## Co3Ni12Ga (P4/mmm)
r2SCAN meta-GGA results
DOS at E_F: 0.88 per eV per atom

## Nb6IrSn (Pm-3)
r2SCAN meta-GGA results
DOS at E_F: 1.01 per eV per atom

## BaRu4B4 (P42/n)
r2SCAN meta-GGA results
DOS at E_F: 0.73 per eV per atom

## Gd2Re2Si2B (C2/m)
r2SCAN meta-GGA results
DOS at E_F: 0.49 per eV per atom

## MgCo2Ge2 (I4/mmm)
r2SCAN meta-GGA results
DOS at E_F: 0.38 per eV per atom

## YMg4Pt5 (P4/mmm)
r2SCAN meta-GGA results
DOS at E_F: 0.26 per eV per atom

## Sc2Pd3Zn2 (C2/m)
r2SCAN meta-GGA results
DOS at E_F: 0.48 per eV per atom

## Sc3Zr3MnTe2 (P-62m)
r2SCAN meta-GGA results
DOS at E_F: 0.63 per eV per atom

## Cu3Ag (C2/m)
r2SCAN meta-GGA results
DOS at E_F: 0.28 per eV per atom

## Sc12Ni6Ag (Im-3)
r2SCAN meta-GGA results
DOS at E_F: 0.98 per eV per atom

## Sc5Sb2As (Pnma)
r2SCAN meta-GGA results
DOS at E_F: 0.73 per eV per atom

## PaUS4 (I41/amd)
r2SCAN meta-GGA results
DOS at E_F: 0.57 per eV per atom

## dhcp gadolinium metal (P63/mmc)
r2SCAN meta-GGA results
DOS at E_F: 0.64 per eV per atom

## Y2PtAu (Fm-3m)
r2SCAN meta-GGA results
DOS at E_F: 0.61 per eV per atom

## Mg6NiAu5 (Cmmm)
r2SCAN meta-GGA results
DOS at E_F: 0.30 per eV per atom

## Ru2TaAl (P4/mmm)
r2SCAN meta-GGA results
DOS at E_F: 0.085 per eV per atom